crystal & space group & case & theory & result & experimental value \\
\hline
CuAg3Al4O8 & R-3m, #166 & - & DFT (PBEsol) & static εr 10.6 & - \\
MnSn2O2Cl2 & - & 2D form & AM05 & VBM depth below vacuum 4.69 eV & - \\
HfV2O6 & C2/m, #12 & - & HISS & direction-averaged hole mass mh (harmonic mean) 3.013 m_e; maximum spin magnetic moment on a single atom 0.794 Bohr magnetons & - \\
HfZrSbAs(11-20) surface & P-6m2, #187 & 3.9-Å-thick slab & DFT (PBEsol) & density of electronic states g(E) within roughly 0.2 eV on either side of the Fermi level 0.598 states/eV per atom & - \\
UPb2TeO8 & P21/c & (001) surface, 11.9 Å film & TASK & conduction band minimum below the vacuum level 3.59 eV & - \\
Rb2AgCrCl6 & R-3 & Se substituting for Cl, 1 in 18 & DFT (PBEsol) & total spin moment per cell 8 Bohr magnetons; maximum spin magnetic moment on a single atom 2.775 Bohr magnetons & - \\
indium arsenide(001) surface & P42/mnm, #136 & 10.8-Å-thick slab & DFT (PBEsol) & conduction band minimum below the vacuum level 4.58 eV & InAs (cubic, F-43m): electron affinity 4.9 eV \\
LiBa5Nb4O15 & R-3m, #166 & F_O defect (site 1 of 3), substitution level 1/15 & DFT (PBEsol) & energy of substitution 0.47 eV & - \\
BaPtIrGe2 & I-4m2, #119 & Pt_Ir[0] defect, calculated in a cell of 25 atoms & DFT (PBEsol) & mean radial displacement of the defect's first coordination shell (positive outward) 0.057 Å; maximum atomic displacement in the host lattice 0.059 Å & - \\
RbKAuSb & P21/m, #11 & - & HSE06 hybrid DFT & calculated largest energy gap near the Fermi level 1.434 eV; calculated E_gap (HOMO-LUMO) 1.434 eV & - \\
Zr2ZnN(11-20) surface & R-3m, #166 & 9.8-Å-thick slab & r2SCAN meta-GGA & density of electronic states g(E) within roughly 0.2 eV on either side of the Fermi level 0.511 states/eV per atom & - \\
WMoAl10 & P312, #149 & V_Al[0] defect (site 1 of 5), calculated in a cell of 36 atoms & r2SCAN meta-GGA & mean radial displacement of the defect's first coordination shell (positive outward) -0.033 Å; maximum atomic displacement in the host lattice 0.122 Å & - \\
NiIr2Si2 & C2/m, #12 & - & DFT (PBEsol) & volume per atom 13.3 Å³ per atom & - \\
Mg3Zr & P4/mmm, #123 & H_i[0] defect, calculated in a cell of 32 atoms & r2SCAN meta-GGA & maximum atomic displacement in the host lattice 0.081 Å & - \\
ZrPd2Sb & P63/mmc, #194 & V_Pd[0] defect, relative to the pure elements, supercell of 32 atoms & DFT (PBEsol) & ΔEf 1.12 eV & - \\
Ga4NP2As(010) surface & Cm, #8 & 5.6-Å-thick slab & DFT (PBEsol) & specific surface energy 0.81 J/m^2 & - \\
YNi2CuGa4 & R-3m & (11-20) surface, 6.1 Å film & PET-OMat-S (machine-learned potential) & specific surface energy 1.09 J/m^2 & - \\
CaAg2S2 & P-3m1, #164 & - & DFT-LDA & volume per atom 19.3 Å³ per atom & - \\
ZnS & P3m1 & Ti substituting for Zn (site 3 of 8), 1 in 24 & DFT (PBEsol) & total spin moment per cell 1.953 Bohr magnetons; maximum spin magnetic moment on a single atom 1.308 Bohr magnetons & - \\
Sc2SbBi & P63/mmc, #194 & Cd_Sc defect, substitution level 1/16 & r2SCAN meta-GGA & density of electronic states g(E) within roughly 0.4 eV on either side of the Fermi level 0.212 states/eV per atom & - \\
TaW2MoN4(11-20) surface & P-6m2, #187 & 4.3-Å-thick slab & r2SCAN meta-GGA & vacuum work function 4.09 eV & - \\
Ru2NiAg & Cmmm & In substituting for Ag, 1 in 9 & r2SCAN+rVV10 & energy of substitution -0.84 eV & - \\
NbAuAl2 & P4/mmm, #123 & - & r2SCAN meta-GGA & cell parameter a 4.140 Å; c 3.757 Å & - \\
MnAsSe4 & C2/m, #12 & - & rVV10+SOC & density of electronic states g(E) within roughly 0.2 eV on either side of the Fermi level 0.366 states/eV per atom; maximum spin magnetic moment on a single atom 2.768 Bohr magnetons; maximum absolute site-resolved orbital moment m_orb 0.037 Bohr magnetons & - \\